r2SCAN+rVV10 gives the reaction OH* + AcOH → OAc* + H2O (AcOH = acetic acid) on β-Si3N4(0001) with 6.0 OH and 6.0 NH per nm² (1.50 nm² cell) (remark: this method missed its lab check on barriers; the slab has a lower form) a surface reaction barrier starting from the adsorbed state of 1.82 eV and an apparent activation energy relative to the separated reactants of 0.99 eV. r2SCAN+rVV10 predicts that the etch step (*O)SiF3 + CH2F2(g) → *OCH2F + SiF4(g) (CH2F2 breaking the last Si-O back bond; once the site has reacted with 2 HF) on amorphous SiO2 with 4.1 OH per nm² (at the Si that starts bonded to F at 1.56, F at 1.57, F at 1.57 and O at 1.60 Å, whose 1.60 Å bond breaks, 1.45 nm² cell) (remark: this method missed its lab check on barriers; one patch of a glass that a learned potential made; one site of one small amorphous model; the surface is metastable, as it has a lower form) has an E_act (adsorbed reactants → TS) of 2.04 eV, an E_TS (relative to separated reactants) of 1.66 eV, a backward barrier from the surface-bound products of 1.95 eV and an overall activation barrier including desorption (largest uphill energy difference from any state to a later one) of 2.04 eV. HSE06-D3(BJ)//r2SCAN+rVV10 predicts that the reaction SiH4(g) + H* → SiH3* + H2(g) (exchange with a surface group; the two bonds swap partners) at a surface Ge atom next to Ge on hydrogen-covered silicon (001) 2×1 surface (2.36 nm² slab cell) (remark: not checked against measurements) has a barrier height referenced to the adsorbed state of 2.34 eV, a TS energy vs. separated reactants of 2.04 eV, a backward barrier from the adsorbed products of 2.47 eV and an overall barrier height, largest energy difference between any state and a later, higher one, counting desorption of 2.34 eV. r2SCAN+rVV10 predicts that the reaction O-H* + MgCp2 → O-Mg(C5H5)* + CpH (first ligand exchange) on 2×1-reconstructed silicon (100) surface with each dimer capped by one OH and one H, every OH at the same end along the row (periodic cell with a 1.18 nm² cross section) (remark: this method missed its lab check on barriers; a higher saddle may lie on the way) has an E_act (adsorbed reactants → TS) of 0.24 eV, an energy of the transition state with respect to the infinitely separated reactants of -0.50 eV, a backward activation energy from the adsorbed product complex of 0.42 eV and a largest energy rise from any state to any later state along the reaction coordinate, including product desorption of 0.24 eV. optB88-vdW//r2SCAN+rVV10 gives the reaction SiH3Cl → SiH3* + Cl* on bare Ge(100), with buckled dimers (p(2×2)) (1.28 nm² cell) (remark: r2SCAN+rVV10 missed its lab check on barriers; a lower path may exist) a surface reaction barrier starting from the adsorbed state of 0.36 eV and an apparent activation energy relative to the separated reactants of -0.12 eV. HSE06-D3(BJ)//r2SCAN+rVV10 gives the reaction [C2H5O]* + Mo(NtBu)2(NMe2)2 → NMe2* + [C2H5O]Mo(NtBu)2(NMe2) (Mo(NtBu)2(NMe2)2 = bis(tert-butylimido)bis(dimethylamido)molybdenum) at a full inhibitor layer of ethanol (bound by EtOH + OH* → C2H5O* + H2O; 5.4 per nm²), less one molecule per cell, on a-Al₂O₃ (7.2 OH/nm²) (lateral cell area: 1.11 nm²) (remark: not checked against measurements; crowded by its periodic images; from a constrained structure, not a true saddle; one patch of a glass that a learned potential made; the constraint may raise the top; the slab has a lower form) a surface reaction barrier starting from the adsorbed state of 2.02 eV. r2SCAN+rVV10 gives the reaction B-N + H2O → B-OH + H-N of one molecule with one B-N bond in amorphous SiBCN with 8 at.% H (Si₂₈B₂₄N₅₄C₈H₁₀ model) (for the bond with the lowest-lying transition state identified) (remark: barely checked against measurements; the glass is a bond-switching model; this glass's gap and easiest reactions may be those of defects; probably about 0.2 eV too low, to judge by coupled cluster on molecules; the attacked bond doesn't fully break; includes the molecule's move from another atom, where it may react more easily) an energy barrier relative to the most stable pre-reaction complex at the bond of 0.81 eV. rev-vdW-DF2//r2SCAN+rVV10 gives the etch step *TaCl + *Cl → TaCl2(g) (the Ta is an adatom, and takes Cl from the terrace) on Ta(110) with 3.3 Cl/nm² on the terrace (lateral cell area of 1.23 nm²) (remark: not checked against measurements) an activation barrier of 0.34 eV and a backward barrier from the adsorbed product state of 0.49 eV. RPBE//r2SCAN+rVV10 gives the reaction O-H* + SiMe2(NMe2)2 → O-SiMe2(NMe2)* + HNMe2 (SiMe2(NMe2)2 = bis(dimethylamino)dimethylsilane) on TiN(111), with a full layer of O in the places of the next N, and H on one O in three (0.93 nm² cell) (remark: r2SCAN+rVV10 missed its lab check on barriers; from a constrained structure, not a true saddle) a surface reaction barrier starting from the adsorbed state of 1.94 eV and an apparent activation energy relative to the separated reactants of 2.15 eV. rev-vdW-DF2//r2SCAN+rVV10 gives the reaction HfCp(NMe2)3 → Hf(C5H5)(NMe2)2* + NMe2* (HfCp(NMe2)3 = (cyclopentadienyl)tris(dimethylamido)hafnium) at a full inhibitor layer of methanethiol (bound by MeSH → CH3S* + ½ H2; 8.1 per nm²), less one molecule per cell, on bare tungsten(110) (lateral cell area: 1.48 nm²) (remark: not checked against measurements; from a constrained structure, not a true saddle; its electronic state is in doubt; the reference layer relaxed to a lower form) a surface reaction barrier starting from the adsorbed state of 5.05 eV.